With r2SCAN+D3(BJ), we obtain for ZrPtS3Te (space group P3m1) (-1% biaxial strain in the (0001) plane) a lowest zone-center optical phonon frequency (negative if imaginary) of 27.87 cm-1.
With r²SCAN, we obtain for MgCd3SeTe3 (space group P3m1) (-0.75% uniaxial strain along [11-20]) a calculated band-gap energy of 1.0 eV.
Calculations on Sn3S5Te (space group P3m1) with HSE06 yield a calculated band-gap energy of 0.0 eV.
Calculations on CdHgZn5O7 (space group R3m) with HSE06 yield a calculated band-gap energy of 0.9 eV.
With BEEF-vdW, we obtain for V2Ru3Zn (space group P4/mmm) (-0.8% uniaxial strain along [001]) an average DOS within approximately ±0.2 eV of the Fermi level of 0.729 states/eV per atom.
With MACE-MPA-0 (machine-learned potential), we obtain for Ca2PdO4 (space group Cmmm) a lowest zone-center optical phonon frequency (negative if imaginary) of 123.4 cm-1.
Calculations on HfMo4 (space group R-3m) with PBEsol yield an average DOS within approximately ±0.2 eV of the Fermi level of 0.513 states/eV per atom, a shear modulus (VRH average) of 96.61 GPa, a VRH Young's modulus of 254.9 GPa, an elastic tensor component C11 of 357.5 GPa, an elastic tensor component C12 of 168.5 GPa and an elastic tensor component C13 of 183.9 GPa.
Calculations on NaLa2TaO6 (space group P2_1/c) (+3% uniaxial strain along [100]) with r²SCAN yield a static dielectric constant of 30.
Calculations on Zn2RuGa3 (space group R-3m) with PET-OMat-S (machine-learned potential) yield a shear modulus (VRH average) of 26.20 GPa, a VRH Young's modulus of 71.79 GPa, an elastic tensor component C11 of 103.2 GPa, an elastic tensor component C12 of 63.34 GPa, an elastic tensor component C13 of 92.87 GPa and an elastic tensor component C33 of 212.0 GPa.
Calculations on IrRh3 (space group P-6m2) with HSE03 yield a calculated band-gap energy of 0.0 eV.
With r²SCAN, we obtain for BaSr2CaTe4 (space group Cmmm) a lowest zone-center optical phonon frequency (negative if imaginary) of 49.22 cm-1, an average electronic part of the relative permittivity of 5.495 and a mean long-wavelength refractive index of 2.344.
With PBEsol, we obtain for Zr2AlO (space group P6_3/mmc) an average DOS within approximately ±0.2 eV of the Fermi level of 0.652 states/eV per atom, a shear modulus (VRH average) of 78.66 GPa, a VRH Young's modulus of 200.7 GPa, an elastic tensor component C11 of 235.2 GPa, an elastic tensor component C12 of 76.34 GPa and an elastic tensor component C13 of 122.7 GPa.
Calculations on Rb6H4IBr (space group C2/m) (on the lattice of Cs6H4IBr) with DD-r2SCANH yield a calculated band-gap energy of 5.8 eV.
With PBEsol, we obtain for InAl3SbAs3 (space group Pm) a V/N of 26 A^3/atom.
With PET-MAD-S 1.6 (machine-learned potential), we obtain for AuAg (space group Pmma) a V/N of 18 A^3/atom.
Calculations on Mg4SnS4Te (space group R3m) (on the lattice of Cd4SnS4Te) with PBEsol yield a calculated minimum vertical band gap of 1.332 eV.
With PBEsol, we obtain for Rh3Sn (space group I4/mmm) (-3% biaxial strain in the (100) plane) an average DOS within approximately ±0.2 eV of the Fermi level of 1.309 states/eV per atom, a ⟨vF⟩ of 2.034 10⁵ m/s, a strain energy per atom of 29.63 meV atom⁻¹ and an average in-plane normal stress (+ tensile, − compressive) of -11.21 GPa.
With GAM, we obtain for B2NP (space group Pmc2_1) a longitudinal acoustic velocity (polycrystalline average) of 12.73 km/s, a polycrystalline transverse sound velocity of 8.370 km/s and an elastic-constant Debye temperature TD of 1328 K.
Calculations on SnPtS2Te2 (space group P3m1) (+2% biaxial strain in the (0001) plane) with rVV10 yield an average DOS within approximately ±0.2 eV of the Fermi level of 0.409 states/eV per atom, a strain energy per atom of 5.274 meV atom⁻¹ and an average in-plane normal stress (+ tensile, − compressive) of 1.778 GPa.
Calculations on BaB2GeO6 (space group R-3) with TM (remark: doubtful) yield an electron effective mass m* of 1.25 m_0.
Calculations on CdHgZn2Te4 (space group Cm) (+2% uniaxial strain along [100]) with LDA yield a V/N of 31 A^3/atom.
With HSE06, we obtain for Ca2CuIn (space group P4/mmm) (remark: doubtful) a ⟨vF⟩ of 4.814 10⁵ m/s.
Calculations on In2AlAs2Sb (space group I-4m2) with HSE06 yield a calculated band-gap energy of 0.8 eV.
Calculations on ordered Ta0.25Nb0.75S2 (space group C2/m) with GFN1-xTB (tight binding) (remark: without LO-TO splitting) yield a highest Γ-point phonon frequency of 360 cm-1.